Computed values

With a learned potential, we obtain for amorphous Se-Ge-Ga (18 at.% Ge and 6 at.% Ga, balance Se) a density of 4.048 g/cm³, a number density of 31.55 atoms/nm³ and a mean coordination of 2.507.
Calculations on amorphous SiBON (29.5 at.% Si, 10.9 at.% B, 28 at.% O and 31.6 at.% N) with r²SCAN+rVV10 (remark: a learned potential made the glass) yield a density of 2.508 g/cm³, a Young's modulus of 131 GPa, a mean coordination of the cations of 3.72, a mean bond length of 1.636 Å and a formation energy of -1.77 eV/atom.
With DFT (r2SCAN), we obtain for amorphous Co-B-Ni (19 at.% B and 5 at.% Ni, balance Co) (remark: a learned potential made the glass) a density of 8.405 g/cm³, a mean coordination of 12.2, a mean bond length of 2.402 Å and a formation energy of 0.0429 eV/atom.
With r²SCAN+rVV10, we obtain for amorphous SiCaON (30.1 at.% Si, 7.1 at.% Ca, 54 at.% O and 8.8 at.% N) (remark: a learned potential made the glass) a density of 2.573 g/cm³, a Young's modulus of 81.1 GPa, a mean coordination of the cations of 4.34, a mean bond length of 1.839 Å and a formation energy of -2.74 eV/atom.
Calculations on amorphous hafnium yttrium titanium oxide (Hf0.73Y0.19Ti0.08O1.905) with r²SCAN+rVV10 (remark: a learned potential made the glass) yield a density of 8.311 g/cm³, a Young's modulus of 143 GPa, a mean coordination of the cations of 6.41, a mean bond length of 2.137 Å and a formation energy of -3.73 eV/atom.
With r²SCAN+rVV10, we obtain for amorphous As-Se-Sb-In (30 at.% Se, 21 at.% Sb and 16 at.% In, balance As) (remark: a learned potential made the glass) a density of 5.509 g/cm³, a Young's modulus of 33.4 GPa, a mean coordination of 3.24, a mean bond length of 2.671 Å and a formation energy of -0.147 eV/atom.
With r²SCAN+rVV10, we obtain for amorphous titanium lanthanum aluminum oxide (Ti0.57La0.31Al0.12O1.785) (remark: a learned potential made the glass) a density of 4.750 g/cm³, a Young's modulus of 103 GPa, a mean coordination of the cations of 6.08, a mean bond length of 2.159 Å and a formation energy of -3.50 eV/atom.
Calculations on amorphous Te-S-Ge (33 at.% S and 32 at.% Ge, balance Te) with r²SCAN+rVV10 (remark: a learned potential made the glass) yield a density of 4.287 g/cm³, a Young's modulus of 21.3 GPa, a mean coordination of 2.69, a mean bond length of 2.454 Å and a formation energy of -0.102 eV/atom.